PBE predicts that Nb6Ni7Ga6 (space group P-4m2) has a net magnetic moment μ of 0.00 μ_B/atom.

HSE06 gives hexagonal Dy(OH)3 (space group P63/m) (remark: 4f levels left out) a calculated direct band gap of 5.59 eV.

r2SCAN+rVV10 predicts that C3 O1 Ta6 (space group R-3m) has a cell volume per atom of 13.2 Å3/atom.

HSE06 predicts that GaSi2As (space group I-42d) has a calculated direct band gap of 1.23 eV, a density of 3.86 g/cc and an energy relative to competing phases of 235 meV/atom.